DFT results

DFT-r2SCAN run on antiperovskite ZnCo3N finished: crystal elongation from the Wulff construction = 1, flatness of the Wulff construction = 1, percentage of total facet area from the dominant form in the equilibrium morphology = 43 %, weighted surface energy γ̄ (Wulff shape) = 1.877 J/m^2, formation energy at a particle size of 5 nm = 0.101 eV per atom, Wulff crystal sphericity = 0.96
DFT-r2SCAN run on Co3Ca2O8 (#12) finished: crystal elongation from the Wulff construction = 1.16, flatness of the Wulff construction = 1.11, percentage of total facet area from the dominant form in the equilibrium morphology = 32 %, weighted surface energy γ̄ (Wulff shape) = 1.02 J/m^2, formation energy at a particle size of 5 nm = -1.758 eV per atom, Wulff crystal sphericity = 0.92
DFT-r2SCAN run on SrLaCuSe3 (Pnma) finished: crystal elongation from the Wulff construction = 1.16, flatness of the Wulff construction = 1.02, percentage of total facet area from the dominant form in the equilibrium morphology = 44 %, weighted surface energy γ̄ (Wulff shape) = 0.477 J/m^2, formation energy at a particle size of 5 nm = -1.719 eV per atom, Wulff crystal sphericity = 0.88
r²SCAN+rVV10 run on PuI3 (#63) finished: crystal elongation from the Wulff construction = 2.2, flatness of the Wulff construction = 1.52, percentage of total facet area from the dominant form in the equilibrium morphology = 42 %, weighted surface energy γ̄ (Wulff shape) = 0.20 J/m^2, formation energy at a particle size of 5 nm = -1.350 eV per atom, Wulff crystal sphericity = 0.77